- TaNbC (Pm): PET-OMat-S (machine-learned potential) shear modulus (Hill average) 100.4 GPa, Young's modulus (Hill average) 261.4 GPa